Calculated properties

Compound, System, Theory, Remark, Result
clean amorphous InGaZnO₄ surface, "C atom (bonded to 2 H, C and Zn) of intact adsorbed ZnEt2, adsorbed at a surface density of 0.86 × 10¹⁴ per cm²", PBEsol ΔSCF on r²SCAN+rVV10 geometries, "its lab check passed, but had no case like this; one small patch, and a learned potential made the glass; at best metastable, as a reacted form is lower", BE(C 1s) relative to E_vac of the surface prior to adsorption (single-line experimental calibration) 289.38 eV
amorphous In-Ga-O with In:Ga = 1:5, "Ga atom (bonded to 6 O; 3.35 Å from the defect) at interstitial H (charge +1; as a hydroxyl; nearest metals In at 2.4 Å, Ga at 2.5 Å, In at 2.6 Å, Ga at 3.0 Å and Ga at 3.4 Å)", HSE06 on r²SCAN geometries, such values missed their lab check; a learned potential made the glass, C_Q(⁷¹Ga) -11.2 MHz
m-HfO₂, "Hᵢ center, charge 0, spin 1/2, about C1 symmetry, nucleus: Hf with 7 O at 2.04 to 2.25 Å, 4.29 Å from the atom with the most spin", DD-PBE0 on HSE06 geometries, this charge is never the stable one; the isotropic part lacks core polarization, ¹⁷⁷Hf isotropic hyperfine parameter a_iso 15.7 MHz; dipolar ¹⁷⁷Hf hyperfine coupling constant T (A∥ = a_iso + 2T) 1.13 MHz
β-phase Si₃N₄(0001) with surface group densities of 6.0 nm⁻² (NH₂) and 6.0 nm⁻² (NH), "reaction N-H* + SiMe(NMe2)3 → N-SiMe(NMe2)2* + HNMe2 (first ligand exchange), 1.50 nm² supercell", r²SCAN+rVV10, -, "ZPE contribution to the surface reaction barrier E_a, referenced to the adsorbed reactant 0.06 eV; change in the transition-state energy on including ZPE, versus separated reactants 0.08 eV; zero-point correction to E_ads before reaction 0.02 eV; ZPE correction to the reaction energy, separated reactants → separated products -0.01 eV"
"amorphous multicomponent oxide with In, Ga and Zn cations in a mole ratio of 2:1:1", "O atom (bonded to 3 In and 1 Zn; 3.08 Å from the defect) at an O vacancy (charge 0; the missing O was bonded to 3 In and 1 Zn; nearest metals Zn at 1.7 Å, In at 1.8 Å, In at 2.2 Å, In at 2.6 Å and Zn at 3.5 Å)", r²SCAN, not checked against measurements; a learned potential made the glass; with the core hole its sign may differ, initial-state O 1s core-level binding energy shift relative to the O average in the defect-free film -0.08 eV; change in the atom's initial-state O 1s binding energy on introducing the defect -0.02 eV
hexagonal BN, "(Hᵢ + V(B)) complex, at the measured lattice, charge -1, C2v symmetry, atom: the defect's H, with 1 N as neighbours", r²SCAN, -, Einstein wavenumber ν̃_E in the stiffest direction with the remaining atoms held fixed 3146 cm-1; second-highest vibrational wavenumber from the single-atom partial Hessian (all other atoms frozen) 1202 cm-1; Einstein wavenumber along the softest principal axis (all other atoms fixed) 880 cm-1
gaseous BCl2(StBu)⁻, "doublet, anion of: (tert-butanethiolato)dichloroborane", ωB97X-D3(BJ), -, B–Cl distance (center to ligand) 1.847 angstrom; B–S distance 1.821 angstrom; angle between two B–Cl bonds 111 °; Cl-B-S bond angle 120 °
bare NiO(100), "reaction Ni(OCH3)* + CH3OH(g) → Ni(OCH3)2* + H* (on O) at a top Ni atom (originally bonded to 5 O), 1.38 nm² cell", r²SCAN+rVV10, not checked against measurements; another spin state is close in energy, reaction energy ΔE for taking up the ligand -1.30 eV
bare (0001) surface of α-Al₂O₃, "ordered monolayer of the carboxylic acid C3H6O2 (R-COOH → RCOO* + H*, R = ethyl, H* on a surface anion)", rev-vdW-DF2, "this kind of calculation missed its lab check; at one density or more, a surface atom has sunk, which raises the work function, and another form may be as low", "optimal packing density among 2.56, 3.41 and 5.11 (lowest energy per molecule) 3.41 molecules/nm²"
reaction Rh(hfac)* + H* → Rh* + Hhfac* on Rh(111), "Hhfac: hexafluoroacetylacetone (enol), hfac: hexafluoroacetylacetonate", harmonic transition-state theory on rev-vdW-DF2, "this method missed its lab check on barriers; the saddle is only one stage's, and another may be higher; DFT didn't follow the whole path", "log₁₀(k_1/s⁻¹), forward step, per site with θ = 1 for each adsorbed reactant, T = 200 °C 3.1; log₁₀(k_1/s⁻¹), forward step, per site with θ = 1 for each adsorbed reactant, T = 300 °C 4.8; log₁₀(k_1/s⁻¹), forward step, per site with θ = 1 for each adsorbed reactant, T = 400 °C 6.0; log10(k_rev/s⁻¹) at 300 °C, per site at unit coverages 8.0"
one Ru atom on free-standing monolayer h-BN with a Stone-Wales defect, "where it lands from above, in a periodic sheet of 72 atoms", HSE06+rVV10 on r²SCAN+rVV10 geometries, the atom heals the defect, highest occupied eigenvalue aligned to the electrostatic vacuum potential on the atom's side -4.75 eV; LUMO energy relative to the vacuum level on the atom's side -2.45 eV
hexagonal La₂O₃, "Hᵢ center, M_tot = 1 μ_B at q = 0, M_tot = 0 μ_B at q = -1, metastable state at q = 0", r²SCAN + one-dimensional multiphonon theory with HSE06 coupling, "one charge is never the lowest (negative U); the host also self-traps holes; from an extrapolated curve; other routes probably dominate; near or past the s-wave limit, so it only shows fast capture; such values missed their lab check badly, and real capture can be far faster", hole capture cross section by direct multiphonon emission at 300 K for the defect in charge state -1 3.1e-14 cm²
aqueous cleavage of the Si-O bond of Si(OH)2(O⁻)-OSiH3 (a cluster model of SiO2 in an alkali) by HF2⁻, "1 M etchant, 3 more waters treated explicitly, associative channel", DLPNO-CCSD(T)/CBS//B3LYP-D4 plus ωB97M-V/SMD solvation, this method missed its lab check; the change with temperature is unreliable; continuum solvation is poor at so high a charge, log10(k_Eyring/s⁻¹) per bond at 80 °C with 1 mol/L etchant 4.5
dissociation of an isolated CH₂(SiCl₃)₂ molecule into SiCl₃CHSiCl₃ and H⁻ upon capture of a free electron, parent molecule: bis(trichlorosilyl)methane, r²SCAN-D4//ωB97X-D3(BJ), not checked against measurements, thermodynamic threshold (T = 0 K) 3.37 eV
"single Cu adatom at a B-type step on Cu(111) with 50% Ni in the edge row, at every other site", -, transition-state theory on PBEsol with r²SCAN+rVV10's prefactor, "the same calculation in r2SCAN+rVV10 missed its lab check on barriers; the added element's arrangement is assumed; only a scale, as the barrier is under 3 kT", rate constant k(25 °C) per path for terrace hops 1.1e+11 s⁻¹; rate constant k(100 °C) per path for terrace hops 1.9e+11 s⁻¹; rate constant k(250 °C) per path for terrace hops 3.7e+11 s⁻¹; rate constant k(400 °C) per path for terrace hops 5.4e+11 s⁻¹
SiICH₂CHCH₂(a) → SiCH₂CHCH₂(a) + I(a) on the Si-terminated (111) face of NiSi₂, -, optB88-vdW//rev-vdW-DF2, the same calculation in rev-vdW-DF2 missed its lab check, activation energy (E_a) relative to the adsorbed reactant state 0.18 eV